DFT results

| Crystal | Case | Theory | Remark | Result |
|---|---|---|---|---|
| substrate-free brookite-type TiO2 film ((100) orientation, 5 cation layers) | pristine surface, indexed using lattice parameters 9.2, 5.4 and 5.1 Å | HSE06 on r²SCAN+rVV10 geometries | not checked against measurements; these methods wrongly put other TiO2 phases below rutile | relative energy with respect to the bulk rutile phase (P42/mnm) 311.8 meV per cation; bulk energy difference ΔE (parent crystal minus P42/mnm rutile) -41.7 meV per cation |
| the gas-phase ion-pair formation e⁻ + CoMe2 → CoMe⁺ + CH3⁻ + e⁻ | - | ωB97M-V//ωB97X-D3(BJ) | not checked against measurements | thermochemical threshold Eth(0 K) 9.67 eV |